Formula	Space group	System	Method	Remark	Result	experimental value
As₂Se₃	Pnma, No. 62	-	r2SCAN+D4	-	shear modulus of elasticity 9 GPa; elastic modulus 24 GPa	As2Se3 (amorphous): shear modulus 8 GPa; As2Se3 (amorphous, glass): Young's modulus 18.3 GPa
Mn₂Al₂Sn₃Si₂ (manganese aluminum tin silicide)	Immm, No. 71	-	DFT (r2SCAN)	-	formation energy per atom 0.0 eV per atom	-
Ta₂BeC (tantalum beryllium carbide)	P6₃/mmc, No. 194	-	DFT (r2SCAN)	-	K0 200 GPa	-
CsFeSe₂ (cesium iron selenide)	C2/c, No. 15	(100) surface plane	DFT (r2SCAN)	-	surface energy per unit area 0.3 J m⁻²	-
AlCaSi₄N₇	P6₃mc, No. 186	-	DFT (r2SCAN)	-	formation energy per atom -1.4 eV per atom	-
intermetallic SrZnSn	P6₃/mmc, No. 194	-	DFT (r2SCAN)	-	formation energy per atom -0.6 eV per atom	-
Nd2NiMnO6	C2/m	-	r2SCAN+U	-	formation energy per atom -2.8 eV per atom	-
CTeO5	P-1	-	r2SCAN+rVV10	-	formation energy per atom -1.1 eV per atom	-
Ba₇Ir₆O₁₉ (barium iridium oxide)	C2/m, No. 12	-	DFT (r2SCAN)	-	density ρ 8.65 g/cm^3; formation energy with respect to competing phases 1 meV/atom; cohesive energy per atom 5.37 eV per atom	-
FeCoPt2	P4/mmm	-	DFT (r2SCAN)	-	density ρ 15.36 g/cm^3; cohesive energy per atom 5.48 eV per atom; N(EF) 0.419 per eV per atom	-
Rh₂OS₂	C2/c, No. 15	-	r2SCAN+rVV10	-	volume 14 Å³ per atom	-
Cu8Cd2Fe4Sc2Sb2O21	P1	-	r2SCAN+U	-	K0 153 GPa	-
Th₂OsS (thorium osmium sulfide)	Cmcm, No. 63	-	DFT (r2SCAN)	-	K0 118 GPa	-
chalcopyrite ZnGeSb2	I-42d	(001) surface	r2SCAN+rVV10	may be polar	surface energy per unit area 0.8 J m⁻²	-
Pd3Bi	Pm-3m	-	r2SCAN+rVV10	-	net spin moment 0.0 μB per atom	-
B20 RhSi	-	-	DFT (r2SCAN)	-	net spin moment 0.0 μB per atom	-
AuGeNbO₅	P2₁, No. 4	-	DFT (r2SCAN)	-	density ρ 7.73 g/cm^3; formation energy with respect to competing phases 163 meV/atom; cohesive energy per atom 5.29 eV per atom	-
Mn2InWO6	P1	-	r2SCAN+U	-	density ρ 7.08 g/cm^3; formation energy with respect to competing phases 59 meV/atom	-
YMo₂N₅ (yttrium molybdenum nitride)	Pmmn, No. 59	-	DFT (r2SCAN)	-	formation energy with respect to competing phases 85 meV/atom	-
Ge₃As₂Se₃	Cm, No. 8	-	r2SCAN+rVV10	-	volume 27 Å³ per atom	-
SnV₂O₅ (tin vanadium oxide)	C2/c, No. 15	-	r2SCAN+U	-	density ρ 5.57 g/cm^3; formation energy with respect to competing phases 26 meV/atom	-
Ca2SbN3	C2/m	-	DFT (r2SCAN)	-	K0 138 GPa	-
AlWO₅ (aluminum tungsten oxide)	Pc, No. 7	-	HSE06+D3	-	computed electronic band gap 1.7 eV	-
intermetallic CaTi₅Ag	P2₁/m, No. 11	-	DFT (r2SCAN)	-	density ρ 4.52 g/cm^3; formation energy with respect to competing phases 106 meV/atom; cohesive energy per atom 4.03 eV per atom; N(EF) 0.74 per eV per atom	-
VRu₃Si₂ (vanadium ruthenium silicide)	P-3m1, No. 164	(0001) surface plane	DFT (r2SCAN)	-	surface energy per unit area 1.5 J m⁻²	-
Sr2MgRhO6	I4/m	-	hybrid DFT (HSE06)	-	maximum local moment m_max 1.33 μB; magnetisation μ0M 0.00 T; E(lowest non-FM order) − E(FM) -35 meV per magnetic atom	-
CsRuO₆Cl	P-1, No. 2	-	DFT (r2SCAN)	-	volume 23 Å³ per atom	-
ThFe₂SnC (thorium iron tin carbide)	Cmcm, No. 63	double counting: fixed, bands: r2scan, kelvin: 600	r2SCAN+DMFT at 600 K with a fixed double counting, paramagnetic	-	charge gap of the paramagnetic DMFT solution 0.0 eV; maximum single-axis long-lived local moment of the paramagnetic phase from DMFT 0.74 μB; largest unscreened (instantaneous) local moment along one axis within DMFT 1.92 μB	-
Sc2ZnAl3	Fmmm	(110) surface	DFT (r2SCAN)	-	work function φ 3.9 eV	-
Mn₃Si (manganese silicide)	Pm-3n, No. 223	(211) surface plane	DFT (r2SCAN)	-	surface energy per unit area 1.3 J m⁻²	-
intermetallic La₂Ni₁₇ (11-20) surface	R-3m, No. 166	-	DFT (r2SCAN)	-	surface energy per unit area 1.9 J m⁻²	-
GeSb₄Se₄	P-3m1, No. 164	-	r2SCAN+D4	-	volume 28 Å³ per atom	-